DFT (r2SCAN) gives Nb20Co3Pt6Al [Pm] a ρ of 10.83 g/cm3, an energy above the lowest-energy combination of other phases of 35 meV per atom, a cohesive energy E_c of 6.42 eV per atom and a N(E_F) of 0.77 per eV per atom.
r2SCAN+rVV10 predicts that MgHg3Te4 [P-43m] has a B_0 of 42 GPa.